Task: estimate the DFT-PBEsol result for a neutral vacant Ni site (Va$_\text{Ni}$) in TaRuNi$_{4}$ (F$\bar{4}$3m) (supercell of 24 atoms).
Answer: density of states within about 0.4 eV of the Fermi level 1.395 states/eV per atom, spin polarisation near the Fermi level -7.71 %, net spin moment of the cell 2.738 μB and largest spin moment on one atom 0.204 μB

Task: estimate the WC result for Li at a substitutional site (Li$_\text{Al}$) in hcp aluminum (P6$_{3}$/mmc) (6.25% Li-doped).
Answer: density of states within about 0.4 eV of the Fermi level 0.425 states/eV per atom

Q: What does DFT (LDA) give for Mg replacing Pd (Mg$_\text{Pd}$) in cubic palladium diselenide (1/8 substitution)?
A: The density of states within about 0.4 eV of the Fermi level is 0.537 states/eV per atom.

Task: estimate the AM05 result for Ti2PtNiAl2 (P-6m2).
Answer: density of states within about 0.4 eV of the Fermi level 0.821 states/eV per atom

Q: What does DFT-r2SCAN give for S replacing O (S$_\text{O}$) (site 1 of 4) in Ba$_{2}$Ta$_{5}$O$_{9}$ (P4/mmm) (1/18 substitution)?
A: The density of states within about 0.4 eV of the Fermi level is 0.179 states/eV per atom.

Q: What does DFT-PBEsol give for Zr2V3Al (R-3m)?
A: The density of states within about 0.4 eV of the Fermi level is 1.504 states/eV per atom.

Q: What does TM give for Sc$_{4}$Sn$_{3}$ (I$\bar{4}$3d) (remark: doubtful: the average over energy may be far from the value at the Fermi level itself, and can even change the other way)?
A: The density of states within about 0.4 eV of the Fermi level is 0.654 states/eV per atom.

Q: What does r2SCAN+SOC give for Ag replacing Mo (Ag$_\text{Mo}$) (11-fold site) in MoAl$_{4}$ (Cm) (1/6 substitution)?
A: The density of states within about 0.4 eV of the Fermi level is 0.237 states/eV per atom.

Task: estimate the DFT-PBEsol result for Mn substituting for Cr in Ta2CrFe3 (R-3m) (1 in 4).
Answer: density of states within about 0.4 eV of the Fermi level 1.306 states/eV per atom, spin polarisation near the Fermi level -8.47 %, net spin moment of the cell 4.017 μB and largest spin moment on one atom 0.468 μB

Task: estimate the DFT-r2SCAN result for Co3NiSe8 (C2/m).
Answer: density of states within about 0.4 eV of the Fermi level 0.516 states/eV per atom

Task: estimate the DFT (LDA) result for Zn replacing Ge (Zn$_\text{Ge}$) in Sr$_{2}$Ir$_{2}$GaGe (P4mm) (1/4 substitution).
Answer: density of states within about 0.4 eV of the Fermi level 0.425 states/eV per atom

Task: estimate the r2SCAN+SOC result for Ag replacing In (Ag$_\text{In}$) (8-fold site) in La$_{3}$YIn$_{4}$ (P4/mmm) (1/16 substitution).
Answer: density of states within about 0.4 eV of the Fermi level 0.659 states/eV per atom

Task: estimate the DFT-HSE06 result for YNiP (P63/mmc).
Answer: density of states within about 0.4 eV of the Fermi level 0.338 states/eV per atom

Q: What does DFT-r2SCAN give for Ir replacing Co (Ir$_\text{Co}$) (8-fold site) in MnCo$_{3}$Ga$_{4}$ (P4/mmm) (1/12 substitution) (remark: doubtful: the cells may be in different spin or electronic states, so their differences needn't come from the stated change)?
A: The density of states within about 0.4 eV of the Fermi level is 0.454 states/eV per atom, the spin polarisation near the Fermi level is -8.24 % and the net spin moment of the cell is 16.27 μB.

Q: What does DFT-HSE06 give for Zn substituting for Ge in Zr3PdAl3Ge2 (P31m) (1 in 6)?
A: The density of states within about 0.4 eV of the Fermi level is 0.473 states/eV per atom.

Task: estimate the DFT-HSE06 result for BaMnNiP2 (I-4m2).
Answer: density of states within about 0.4 eV of the Fermi level 0.307 states/eV per atom

Q: What does DFT-HSE06 give for Ga substituting for Al (site 6 of 6) in PtNiCu2Al6 (P3m1) (1 in 24) (remark: doubtful)?
A: The density of states within about 0.4 eV of the Fermi level is 0.152 states/eV per atom.

Task: estimate the r2SCAN+SOC result for In replacing Sn (In$_\text{Sn}$) in La$_{4}$SnSb$_{2}$ (I$\bar{4}$2d) (1/4 substitution).
Answer: density of states within about 0.4 eV of the Fermi level 0.851 states/eV per atom

Task: estimate the WC result for Ba$_{4}$Mg$_{2}$RhCu (P$\bar{6}$m2).
Answer: density of states within about 0.4 eV of the Fermi level 0.676 states/eV per atom

Task: estimate the DFT-PBEsol result for TaMoCN (P$\bar{3}$m1).
Answer: density of states within about 0.4 eV of the Fermi level 0.285 states/eV per atom

Q: What does DFT-HSE06 give for a neutral La vacancy (next to 18 Pt) in LaPt4Ni (P-31m) (36-atom cell)?
A: The density of states within about 0.4 eV of the Fermi level is 0.543 states/eV per atom.

Q: What does DFT-PBEsol give for Mg$_{2}$RhAl$_{3}$ (R$\bar{3}$m)?
A: The density of states within about 0.4 eV of the Fermi level is 0.346 states/eV per atom, the shear modulus (Hill average) is 61.44 GPa, the Young's modulus (Hill average) is 152.3 GPa, the elastic constant C11 is 163.9 GPa, the elastic constant C12 is 54.97 GPa and the elastic constant C13 is 55.70 GPa.

Q: What does HSE12s give for La$_{2}$Ni$_{3}$IrSn$_{4}$ (C222)?
A: The density of states within about 0.4 eV of the Fermi level is 0.498 states/eV per atom.

Task: estimate the PBEsol+D3(BJ) result for Ge$_{2}$Si$_{3}$C$_{3}$ (Pm).
Answer: density of states within about 0.4 eV of the Fermi level 0.161 states/eV per atom

Q: What does OFR2 give for Ge substituting for Al in Nb6PtAl (Pm-3) (1 in 4)?
A: The density of states within about 0.4 eV of the Fermi level is 1.166 states/eV per atom.

Q: What does DFT-r2SCAN give for a neutral Sn antisite on the Ti site (Sn$_\text{Ti}$) in TiMn$_{4}$Sn (F$\bar{4}$3m) (supercell of 24 atoms) (remark: doubtful)?
A: The density of states within about 0.4 eV of the Fermi level is 1.014 states/eV per atom, the spin polarisation near the Fermi level is 33.14 %, the net spin moment of the cell is 21.72 μB and the largest spin moment on one atom is 1.670 μB.

Q: What does DFT-PBEsol give for a neutral vacant C site (Va$_\text{C}$) (next to 6 Zr) in Hf$_{2}$Zr$_{3}$C$_{2}$N$_{3}$ (Cm) (supercell of 30 atoms)?
A: The density of states within about 0.4 eV of the Fermi level is 0.283 states/eV per atom.

Task: estimate the DFT-r2SCAN result for a neutral vacant Sn site (Va$_\text{Sn}$) (5-fold site) in Au$_{6}$InSn$_{3}$ (Cmc2$_{1}$) (supercell of 40 atoms).
Answer: density of states within about 0.4 eV of the Fermi level 0.356 states/eV per atom

Q: What does DFT-r2SCAN give for LaZn3Si (Fmm2)?
A: The density of states within about 0.4 eV of the Fermi level is 0.265 states/eV per atom, the shear modulus (Hill average) is 59.12 GPa, the Young's modulus (Hill average) is 143.9 GPa, the Poisson's ratio (Hill average) is 0.217, the longitudinal speed of sound in a polycrystal is 5.045 km/s and the transverse speed of sound in a polycrystal is 3.031 km/s.

Task: estimate the DFT-PBEsol result for In substituting for Mg (13-fold site) in Mg4Pd5Bi4 (R3m) (6.25% In).
Answer: density of states within about 0.4 eV of the Fermi level 0.347 states/eV per atom

Q: What does DFT-HSE06 give for a neutral vacant S site (Va$_\text{S}$) (next to 1 Nb and 2 Sn) in NbMoSn$_{2}$S$_{8}$ (Pmm2) (supercell of 24 atoms)?
A: The density of states within about 0.4 eV of the Fermi level is 0.164 states/eV per atom.

Task: estimate the DFT-HSE06 result for Se replacing N (Se$_\text{N}$) in delta′-niobium nitride (1/18 substitution).
Answer: density of states within about 0.4 eV of the Fermi level 0.137 states/eV per atom